Calculated properties

| Crystal | Space group | System | Functional | Result |
|---|---|---|---|---|
| Mg2Cd3Se3Te2 | No. 160 | - | PBEsol | formation enthalpy -0.70 eV per atom |
| PbRuTeO6 | No. 149 | (0001) in-plane biaxial strain of +2% | PBEsol | mean atomic volume 14.4 Å3/atom |